* Co2NiTa (I-4m2), +4.5% [100]/[001] shear strain: DFT-HSE06 DOS near EF (about ±0.2 eV) 0.327 states/eV per atom, spin polarization P close to the Fermi level -16.96 %, maximum local spin moment 2.017 Bohr magnetons, total energy per atom referenced to zero strain 10.45 meV per atom, τ 5.883 GPa
* CuHfIn (P-62m), biaxially strained by +1% in the (0001) plane: WC DOS near EF (about ±0.2 eV) 0.375 states/eV per atom
* PbSn3 (I-42d): HSE12+SOC (remark: doubtful: the k-mesh, or the interpolation on it, may be too coarse) DOS near EF (about ±0.2 eV) 0.407 states/eV per atom
* Al5LaPd (P4/mmm): DFT-HSE06 DOS near EF (about ±0.2 eV) 0.326 states/eV per atom
* C2CrN3Ti4 (I4mm): DFT-HSE06 (remark: not the ground state) DOS near EF (about ±0.2 eV) 0.235 states/eV per atom, spin polarization P close to the Fermi level 7.68 %, maximum local spin moment 2.409 Bohr magnetons
* NbV5 (Cmmm): DFT (LDA) DOS near EF (about ±0.2 eV) 1.687 states/eV per atom
* InMnNb (P6_3/mmc): DFT (LDA) DOS near EF (about ±0.2 eV) 0.775 states/eV per atom, G_Hill 51.60 GPa, Hill-averaged Young's modulus 139.4 GPa, stiffness matrix element C11 231.3 GPa, stiffness matrix element C12 160.6 GPa, stiffness matrix element C13 76.87 GPa
* Al3Cu7 (Cm), on the lattice of Ni3Cu7: DFT-HSE06 DOS near EF (about ±0.2 eV) 0.231 states/eV per atom
* Fe2Se3 (R-3c): TPSS DOS near EF (about ±0.2 eV) 0.652 states/eV per atom
* NbMoCr3C2 (Cm): DFT-PBEsol (remark: doubtful: the average over energy may be far from the value at the Fermi level itself, and can even change the other way) DOS near EF (about ±0.2 eV) 0.648 states/eV per atom
* beta-tin (I4_1/amd), +2.4% uniaxial deformation along [001], cell otherwise fixed: PBEsol+D3 DOS near EF (about ±0.2 eV) 0.496 states/eV per atom, avg. Fermi velocity vF 12.11 10⁵ m/s
* scandium phosphide (P-6m2), +3% uniaxial deformation along [11-20], cell otherwise fixed: WC DOS near EF (about ±0.2 eV) 0.185 states/eV per atom, avg. Fermi velocity vF 3.902 10⁵ m/s
* N3Nb3Ti (Immm): DFT-r2SCAN DOS near EF (about ±0.2 eV) 0.438 states/eV per atom
* Au5Pt (P-62m), under uniaxial strain of -1% in the [1-100] direction: SOGGA DOS near EF (about ±0.2 eV) 0.342 states/eV per atom
* Y2AuMg (Fm-3m), on the lattice of Y2AuZn: DFT-PBEsol DOS near EF (about ±0.2 eV) 0.863 states/eV per atom, avg. Fermi velocity vF 3.321 10⁵ m/s, G_Hill 31.35 GPa, Hill-averaged Young's modulus 84.30 GPa, stiffness matrix element C11 113.8 GPa, stiffness matrix element C12 78.69 GPa
* MgMnCu2N (P4/mmm): DFT (LDA) (remark: not the ground state) DOS near EF (about ±0.2 eV) 0.459 states/eV per atom, spin polarization P close to the Fermi level -24.50 %, maximum local spin moment 2.294 Bohr magnetons
* CoTa4 (Ibam): DFT-PBEsol DOS near EF (about ±0.2 eV) 0.885 states/eV per atom
* PdPbI6 (R-3m), +0.75% biaxial strain in the (0001) plane: r²SCAN-L (remark: doubtful: the average over energy may be far from the value at the Fermi level itself, and can even change the other way) DOS near EF (about ±0.2 eV) 0.504 states/eV per atom
* Ce2Cl2Ge (P-3m1), at 2 GPa: rev-vdW-DF2 DOS near EF (about ±0.2 eV) 2.664 states/eV per atom, spin polarization P close to the Fermi level 88.86 %, maximum local spin moment 0.822 Bohr magnetons
* BiNaO6RuSb (R3), biaxially strained by +2.4% in the (0001) plane: DFT-PBEsol DOS near EF (about ±0.2 eV) 0.444 states/eV per atom, spin polarization P close to the Fermi level -96.72 %, maximum local spin moment 0.800 Bohr magnetons, total energy per atom referenced to zero strain 10.22 meV per atom, mean in-plane normal stress in the tension-positive convention 5.277 GPa
* Fe4Pd3Pt (P4/mmm): DFT-PBEsol DOS near EF (about ±0.2 eV) 0.630 states/eV per atom, spin polarization P close to the Fermi level -52.04 %, maximum local spin moment 2.944 Bohr magnetons
* B4Zr5 (R-3m), fixed Zr5C4 cell: DFT-PBEsol DOS near EF (about ±0.2 eV) 0.631 states/eV per atom
* Pd3SeS5 (R3), +2% biaxial strain in the (0001) plane, other dimensions held: optB88-vdW DOS near EF (about ±0.2 eV) 0.351 states/eV per atom
* Al2Co2Ni (R3m): DFT (LDA) DOS near EF (about ±0.2 eV) 1.119 states/eV per atom, spin polarization P close to the Fermi level -57.40 %, maximum local spin moment 0.903 Bohr magnetons